Calculated properties

crystal & space group & case & functional & remark & volume [Å³ per atom] \\
\hline
monoclinic BrI$_{2}$La & P2$_{1}$/m & - & vdW-DF-cx & - & 34.6 \\
hexagonal As$_{2}$BaCa & P$\bar{6}$m2 & - & BEEF-vdW & - & 32.4 \\
MgMnNi4Au2N2 & I4/mmm & -2% biaxial strain in the (100) plane & DFT-PBEsol & not the ground state & 11.2 \\
hexagonal C$_{2}$SeTeZr$_{4}$ & P$\bar{6}$m2 & - & AM05 & - & 16.8 \\
trigonal Cd$_{3}$S$_{2}$Se$_{4}$Sn$_{3}$ & P$\bar{3}$m1 & - & DFT (r2SCAN) & - & 24.1 \\
tetragonal Cd$_{3}$Se$_{4}$Sn & I$\bar{4}$2m & +1% [100] uniaxial strain & mBEEF & - & 31.5 \\
CrRh2 & P63/mmc & +2% biaxial strain in the (11-20) plane & DFT-PBEsol & - & 13.2 \\
tetragonal AgAu$_{2}$CuSc$_{2}$ & I4/mmm & - & hybrid DFT (HSE06) & - & 17.7 \\
tetragonal Al$_{5}$Co$_{4}$Pt & P4/mmm & - & hybrid DFT (HSE06) & - & 11.8 \\
tetragonal Al$_{2}$AuNb & P4/mmm & biaxially strained by -1% in the (100) plane & optB88-vdW & - & 16.2 \\
orthorhombic AlAu$_{2}$SnSr & Imm2 & - & r2SCAN+rVV10 & - & 23.0 \\
orthorhombic Al$_{3}$Bi$_{2}$GaSb$_{2}$ & Fmm2 & -1% [010] uniaxial strain & DFT-PBEsol & - & 30.3 \\